DFT results

HSE06 run on wurtzite AlN (P63mc), Si on Al's site next to a vacancy of N, net spin 0 μB at charge +2 and 1 μB at charge +1 (remark: the pair isn't bound at some charges; such energies were too low in their lab check) finished: Eem^vert (e⁻ capture, initial q = +2) = 1.51 eV, optical ionization energy (vertical) for electron detrapping from charge +1 = 3.34 eV, Eem for hole capture at q = +1 (vertical, if radiative) = 2.25 eV, E_opt (vertical), hole photoionization to the valence band from charge +2 = 4.09 eV
PBEsol run on In-doped polar orthorhombic ZrO2 (Pca2₁) with In on 6.25% of cation sites and charge-compensating vacancies on 1.56% of O sites, (111) film at +2% biaxial strain, one quasi-random Zr30In2O63 cell, uniform polarization reversal with oxygen crossing the cation planes, through Pbcm (remark: the same calculation in r2SCAN+rVV10 missed its lab check; real films switch at far lower fields) finished: intrinsic coercive field for forward switching, from the steepest slope of the energy path = 15.6 MV/cm, backward-switching intrinsic Ec, from the steepest gradient of the energy–polarization path = 16.6 MV/cm
RPBE run on a single Ir adatom on Al(111) under 3% of biaxial tension (remark: not checked against measurements; the adatom is metastable, as it's lower once it enters or rearranges the surface; it's partly embedded in the top layer) finished: activation energy for adatom hopping along the easiest direction = 0.561 eV, Ea for exchange with a surface atom = 0.011 eV
transition-state theory on ωB97M-V//r²SCAN+rVV10 run on α-cristobalite SiO2(101) with single silanols (one OH per surface Si) at 4.9 per nm², reaction O-CrO2Cl* + H2O → O-CrO2(OH)* + HCl (co-reactant's ligand exchange; following O-H* + CrO2Cl2 → O-CrO2Cl* + HCl; the grafted Cr is bonded to one O of the surface), 1.63 nm² cell (remark: r2SCAN+rVV10 missed its lab check on barriers; the products lie above the transition state) finished: log10(rate/s⁻¹) per free site from the gas at 1 Torr, 100 °C = -0.4, log10(rate/s⁻¹) per free site from the gas at 1 Torr, 200 °C = 0.2, log10(rate/s⁻¹) per free site from the gas at 1 Torr, 300 °C = 0.7, log10(rate/s⁻¹) per free site from the gas at 1 Torr, 400 °C = 1.0, log10 k (s⁻¹) for barrier crossing from the adsorbed state, 100 °C = 3.1, log10 k (s⁻¹) for barrier crossing from the adsorbed state, 200 °C = 5.2
PBE0-D3(BJ)//ωB97X-D3(BJ) run on dissociative electron attachment to gas-phase Co(CO)(NO)(THF) yielding Co(CO)(NO)⁻ and tetrahydrofuran, thf: tetrahydrofuran (remark: not checked against measurements) finished: thermochemical onset at 0 K = -0.53 eV
r²SCAN+rVV10 run on thin-film GaN(0001) capacitor (wurtzite phase, MoO2-terminated SrMoO3(001) electrodes, short-circuited), 8 cation planes thick, cubic perovskite SrMoO3 strained to fit the film, abrupt single-domain model, planes counted from the interface that the polarization points away from (remark: not checked against measurements) finished: average Bader charge of the cations in cation plane 7 = 1.62 e, average Bader charge of the cations in cation plane 8 = 1.44 e
HSE06 run on c-silicon, Zn–Co defect pair (Zn_{Si}–Co_{i}), charge 0, spin 1/2, about Cs symmetry, nucleus: Si with 4 Si at 2.34 to 2.36 Å, 4.8 Å from the atom with the most spin (remark: the ground state is unsure; may be spin-contaminated; the isotropic part lacks core polarization) finished: ²⁹Si Fermi contact term = 19.1 MHz, ²⁹Si dipolar hyperfine coupling T (A∥ = a_iso + 2T) = 5.43 MHz
r²SCAN on HSE06 geometries run on rock-salt magnesium oxide, Na–Na defect pair (NaMg–NaMg), charge -1, spin 1/2, about C2v symmetry, nucleus: O with 4 Mg at 2.00 to 2.07 Å and 2 Na at 2.21 Å, 3.37 Å from the atom with the most spin (remark: HSE06, which gave the structure, may spread the hole too far) finished: ¹⁷O quadrupole coupling constant = -0.57 MHz, spin-up minus spin-down electron count in the atom's Voronoi cell = 0.065 electrons
ωB97M-V/C-PCM//B3LYP-D4 run on cleavage by aqueous HCl of the Ti–N bond in a TiF3-NH2 cluster modeling the oxidized surface of titanium nitride, 3 further explicit waters, etchant at 1 mol/L, its parts already together, a path on which the metal first binds the new group (remark: this method missed its lab check; the metal has fewer neighbors than in many solids, so may react far more easily than its film; the metal may hold too few waters; ωB97M-V's barriers on metals are below measured ones) finished: overall free-energy barrier ΔG‡ (25 °C, largest climb from the reactants or any earlier minimum) = 66.0 kJ/mol, lg(k/s⁻¹) per bond from Eyring theory at 25 °C and c(preassociated etchant) = 1 mol/L = 1.2
LC-ωPBE-D3(BJ)/SMD//B3LYP-D4 with no outer waters and a literature proton hydration energy run on the aqueous equilibrium [NbO(OH)3(H2O)2] + Br⁻ + H⁺ ⇌ [NbOBr(OH)2(H2O)2] + H2O (remark: not checked against measurements, and ωB97M-V/SMD's mean absolute error on binding constants is 9.3 log units) finished: log K at 25 °C = 6.2
r²SCAN run on rhombohedral barium titanate, Mo interstitial (Mo_{i}) (remark: the spin is unsure; a lower state may be missing; the guest may have taken a host atom's site) finished: on-site magnetic moment of Mo in the +3 charge state, integrated over the PAW sphere = 1.34 μB
PBEsol on r²SCAN geometries run on interstitial Rh in amorphous Al3O3N, charge 0, mean over cells' lowest sites (remark: not checked against measurements; a learned potential made the glass) finished: dissolution energy relative to bulk Rh = 3.22 eV, dissolution energy with respect to a free Rh atom = -3.45 eV
harmonic transition-state theory on rev-vdW-DF2 run on reaction RhCp(CO)2* → RhCp(CO)* + CO* on Rh(111) precovered with 7.6 CO per nm², 1.57 nm² cell (remark: this method missed its lab check on clean surfaces' barriers; may be too fast, as any rise to the separated fragments isn't counted) finished: log₁₀ of the forward rate constant kf (s⁻¹) at 200 °C = 12.2, log₁₀ of the forward rate constant kf (s⁻¹) at 300 °C = 12.3, log₁₀ of the forward rate constant kf (s⁻¹) at 400 °C = 12.4, log10(reaction probability per collision from the gas) at 300 °C, site blocking by the layer ignored = 0.0
LAK on r²SCAN geometries run on amorphous 2:1:2 indium-gallium-zinc oxide, O atom (bonded to 4 In; 3.81 Å from the defect) at an O vacancy holding one H (charge +1; as H on metal; the missing O was bonded to 1 In, 1 Ga and 1 Zn; nearest metals Ga at 1.9 Å, Zn at 2.2 Å, Zn at 2.7 Å, In at 3.0 Å and Ga at 3.7 Å) (remark: such values missed their lab check; a learned potential made the glass) finished: C_Q(¹⁷O) = -2.97 MHz
HSE06 run on V_O near the interfaces of a ZrO2/SiO2 bilayer on Si(001), 0.1 Å into the amorphous ZrO2 from interface 3, the second interface of SiO2 with ZrO2, at a site bonded to 1 Si + 2 Zr, Fermi level at the VBM of Si, against O2 molecules (remark: one site in one model; not checked against measurements) finished: defect formation energy E_f for q = +1 = 6.10 eV, defect formation energy E_f for q = 0 = 5.37 eV
HSE06 on r²SCAN geometries run on amorphous In-Ga mixed oxide with a molar In-to-Ga ratio of 1:5, O atom (of a hydroxyl; neighbours Ga at 1.96 Å (which has 5 O), In at 2.13 Å (6 O); H at 0.989 Å; 0.99 Å from the defect) at interstitial H (charge +1; as a hydroxyl; nearest metals Ga at 2.5 Å, Ga at 2.6 Å, In at 2.7 Å, Ga at 3.2 Å and Ga at 3.4 Å) (remark: such values missed their lab check; a learned potential made the glass; includes a lasting rearrangement of the glass) finished: C_Q(¹⁷O) = 7.09 MHz, asymmetry parameter η of the electric field gradient tensor = 0.60
r²SCAN with semicore states run on amorphous In-Ga-Zn oxide (In:Ga:Zn = 3:2:1), O atom (bonded to 1 In and 2 Ga at 1.81 to 2.34 Å), defect-free, quenched sample 8 (remark: such values missed their lab check; a learned potential made the glass) finished: C_Q(¹⁷O) = 5.30 MHz
r²SCAN+rVV10 run on hydroxylated monoclinic HfO2(-111), with 2.3 terminal OH, 2.3 bridging OH and 2.3 H2O per nm², reaction O-H* + WF6 → O-WF5* + HF (first ligand exchange), 1.31 nm² cell (remark: not checked against measurements; other bonds change too) finished: reaction energy with reactants and products at infinite separation = -1.36 eV
ωB97M-V/C-PCM//B3LYP-D4 run on H3O⁺-assisted Si–O bond cleavage by H3PO4 in the low-k organosilicate cluster model Si(OSiH3)(CH3)2-OSiH3 in aqueous solution, 3 further explicit waters, etchant at 1 mol/L, its parts already together, associative path (remark: this method missed its lab check) finished: overall free-energy barrier ΔG‡ (25 °C, largest climb from the reactants or any earlier minimum) = 90.6 kJ/mol, lg(k/s⁻¹) per bond from Eyring theory at 25 °C and c(preassociated etchant) = 1 mol/L = -3.1
r²SCAN with HSE06 band edges run on MgZn7Se8 (F-43m), P at the Mg position (PMg), an ordered alloy, with the pure elements as reservoirs (remark: not checked against measurements) finished: formation energy (EF = Eg/2) = 4.70 eV, preferred defect charge q with the electron chemical potential at mid-gap = 1 e
r²SCAN run on rutile germanium dioxide (P42/mnm), F–Ga defect pair (FO–GaGe), charge 0 (remark: such values missed their lab check) finished: O 1s binding energy shift relative to defect-free bulk in the initial-state approximation (single atom 1.9 Å from the defect centre) = -0.14 eV, initial-state O 1s core-level binding-energy shift relative to the perfect crystal, averaged over 2 atoms 2.1 Å from the defect center = -0.33 eV, O 1s binding energy shift relative to defect-free bulk in the initial-state approximation (single atom 2.3 Å from the defect centre) = -0.49 eV, Ge 2p binding energy shift relative to defect-free bulk in the initial-state approximation (single atom 2.3 Å from the defect centre) = 0.29 eV, Ge 2p binding energy shift relative to defect-free bulk in the initial-state approximation (single atom 2.8 Å from the defect centre) = 0.33 eV, initial-state ΔBE(O 1s) w.r.t. perfect crystal (one atom at r = 2.9 Å from defect center, 3rd highest value of 3 site types at this r) = -0.46 eV
rev-vdW-DF2 run on BHBr2(ads) → BBr2(ads) + H(ads) on the W(110) surface (remark: not checked against measurements) finished: reaction energy for separately adsorbed reactants and products = -0.07 eV
transition-state theory on rev-vdW-DF2//r²SCAN+rVV10 run on Ge(100)-(2×1), with one SH and one H on each dimer, and every SH on the same side of the row, etch step (*Ge)2(*GeH)Ge(SH) + H2O(g) + H2O(g) → (*Ge)(*GeH)Ge(OH)(SH) + *GeH + H2O(g) (H2O breaking the Ge-Ge back bond, with a second H2O as the proton's relay), at a site where one Ge atom starts bonded to S at 2.26, Ge at 2.45, Ge at 2.46, Ge at 2.50 Å, 1.28 nm² cell (remark: r2SCAN+rVV10 missed its lab check on barriers) finished: log10 k (k in s⁻¹) at 25 °C, starting from the adsorbed state = -18.4, log10 k (k in s⁻¹) at 250 °C, starting from the adsorbed state = -5.6, log10 k (k in s⁻¹) at 600 °C, starting from the adsorbed state = 1.1
harmonic transition-state theory on RPBE//rev-vdW-DF2 run on O* + HF* → F* + OH* on Pt(111) finished: base-10 logarithm of the per-site forward rate constant in s⁻¹ at 200 °C and unit coverages = 4.0, base-10 logarithm of the per-site forward rate constant in s⁻¹ at 300 °C and unit coverages = 5.3, base-10 logarithm of the per-site forward rate constant in s⁻¹ at 400 °C and unit coverages = 6.2